{"formula": "cobalt (Co)", "sg": "P63/mmc", "case": "fully relaxed (10-10)[-12-10] shear deformation", "xc": "r2SCAN", "true shear stress (at 1.4% shear strain) [GPa]": 0.80, "true shear stress (at 2.4% shear strain) [GPa]": 1.36, "true shear stress (at 3% shear strain) [GPa]": 1.64, "true shear stress (at 3.5% shear strain) [GPa]": 1.90, "true shear stress (at 4.4% shear strain) [GPa]": 2.19, "true shear stress (at 4.9% shear strain) [GPa]": 2.24}
{"formula": "Cu6Sn5", "sg": "C2/c", "case": "η′-phase structure, axes b < c < a, β = 98°, in shear on (100) along [010], other stresses relaxed", "xc": "r2SCAN", "true shear stress (at 19% shear strain) [GPa]": 6.06, "true shear stress (at 21% shear strain) [GPa]": 5.98, "true shear stress (at 24.5% shear strain) [GPa]": 5.22}